Q: What does PET-OMat-S (machine-learned potential) give for SrZrPd2P2 [R3m, no. 160] (remark: without LO-TO splitting)?
A: The highest-frequency Γ mode without LO–TO splitting is 247 1/cm.

Q: What does PET-OMat-S (machine-learned potential) give for ZnTaN2 [P-6m2, no. 187] (remark: without LO-TO splitting)?
A: The highest-frequency Γ mode without LO–TO splitting is 647 1/cm.

Q: What does MACE-MPA-0 (machine-learned potential) give for AuLi7O4 [R-3m, no. 166] (remark: without LO-TO splitting)?
A: The highest-frequency Γ mode without LO–TO splitting is 794 1/cm.

Task: estimate the SevenNet-0+D3(BJ) (machine-learned potential) result for WMoSe4 [P-6m2] (remark: without LO-TO splitting).
Answer: highest-frequency Γ mode without LO–TO splitting 343 1/cm

Task: estimate the MACE-MPA-0+D3(BJ) (machine-learned potential) result for MgGeN2 [R-3m] (remark: without LO-TO splitting).
Answer: highest-frequency Γ mode without LO–TO splitting 642 1/cm

Q: What does SevenNet-l3i5 (machine-learned potential) give for ReNi2Si [Fm-3m] (remark: without LO-TO splitting)?
A: The highest-frequency Γ mode without LO–TO splitting is 175 1/cm.

Task: estimate the MACE-MPA-0+D3(BJ) (machine-learned potential) result for Zn2GeHfO6 [R3, no. 146] (remark: without LO-TO splitting).
Answer: highest-frequency Γ mode without LO–TO splitting 657 1/cm

Task: estimate the PET-OMAD-S+D3(BJ) (machine-learned potential) result for a free-standing 2D crystal of antimony telluride (Sb2Te3) (biaxial strain ε∥ = +1%) (remark: without LO-TO splitting).
Answer: highest-frequency Γ mode without LO–TO splitting 180 1/cm